Cs2K2B10O17 in C2/c
functional: r²SCAN
elastic constant (C11): 48.3 GPa
elastic constant (C12): 3.5 GPa
elastic constant (C13): 30.0 GPa
elastic constant (C22): 110 GPa
elastic constant (C23): 21.7 GPa
elastic constant (C33): 101 GPa